monoclinic Mn$_3$O$_{16}$P$_4$Sb (Cm, monoclinic) by r2SCAN+U → shortest P–O distance 1.50 angstrom, shortest Mn–O distance 1.87 angstrom, shortest Sb–O distance 1.95 angstrom
tetragonal AlLaSn (I4$_1$md, tetragonal) by r2SCAN meta-GGA → Bader volume averaged over La sites 25.5 Å³, Bader volume averaged over Al sites 17.3 Å³, Bader volume averaged over Sn sites 38.3 Å³
monoclinic La$_3$Sn$_4$Sr$_2$ (P2$_1$/c, monoclinic) by r2SCAN meta-GGA → N(E$_F$) 0.34 per eV per atom
tetragonal Ga$_2$La$_2$Sr (P4/mbm, tetragonal) by r2SCAN meta-GGA → magnetic moment 0.0 μB per atom
monoclinic Br$_6$LiTlZn$_2$ (C2/c, monoclinic) by r2SCAN+rVV10 → shortest Zn–Br distance 2.38 angstrom, shortest Li–Br distance 2.48 angstrom, shortest Tl–Br distance 3.18 angstrom
monoclinic Au$_{11}$Mn$_3$ (C2/m, monoclinic) by r2SCAN meta-GGA → Bader volume averaged over Mn sites 11.1 Å³, Bader volume averaged over Au sites 18.6 Å³
monoclinic ordered Ba$_{2.5}$Sr$_{0.5}$Au$_2$ (C2/m, monoclinic) by r2SCAN meta-GGA → C$_{11}$ 39.6 GPa, C$_{12}$ 10.7 GPa, C$_{13}$ 11.5 GPa, C$_{22}$ 33.9 GPa, C$_{23}$ 15.7 GPa, C$_{33}$ 26.4 GPa
tetragonal AuPd$_3$Ti$_2$ (P4mm, tetragonal) by r2SCAN meta-GGA → avg. Bader charge (Ti) 1.57 e, avg. Bader charge (Pd) -0.76 e, avg. Bader charge (Au) -0.86 e
MgCoAs (Pnma) by r2SCAN meta-GGA → maximum sphere-projected spin moment 0.89 μB, mean spin-splitting energy over the uppermost 1 eV of the occupied bands 0.062 eV, average spin splitting within 1 eV above the conduction band minimum 0.056 eV, highest degree of spin polarisation of an electric current 9 %, energy difference E$_{non}$-AM − E$_{AM}$ between the most stable non-altermagnetic and altermagnetic orders 9.0 meV per magnetic atom
tetragonal Al$_2$CeZn$_2$ (I4/mmm, tetragonal) by r2SCAN meta-GGA → enthalpy of formation -0.5 eV atom⁻¹
tetragonal OPd by r2SCAN meta-GGA → bulk modulus B$_0$ 180 GPa
orthorhombic LaMg$_2$Ni (Cmcm, orthorhombic) by r2SCAN meta-GGA → Bader volume averaged over La sites 27.1 Å³, Bader volume averaged over Mg sites 12.1 Å³, Bader volume averaged over Ni sites 37.1 Å³
orthorhombic C$_8$H$_{20}$Cl$_3$NPd (Immm, orthorhombic) by r2SCAN+rVV10 → avg. Bader charge (N) -1.00 e, avg. Bader charge (H) 0.05 e, avg. Bader charge (Pd) 0.66 e, avg. Bader charge (C) 0.11 e, avg. Bader charge (Cl) -0.50 e
orthorhombic Ac$_2$OTe$_2$ (Ibam, orthorhombic) by r2SCAN+rVV10 → shortest Ac–O distance 2.50 angstrom, shortest Ac–Te distance 3.39 angstrom
trigonal CuPtRh (P3m1, trigonal) by r2SCAN meta-GGA → L* (CIELAB colour) 87, CIELAB a* 1, CIELAB yellow-blue coordinate b* 3, CIELAB chroma C* 3
monoclinic Ag$_2$AlLa$_8$ (C2/m, monoclinic) by r2SCAN meta-GGA → ε$_2$^inter(0.5 eV) 95, ε$_2$^inter(0.75 eV) 62, ε$_2$^inter(1 eV) 45, ε$_2$^inter(1.25 eV) 39, ε$_2$^inter(1.5 eV) 32, ε$_2$^inter(2 eV) 22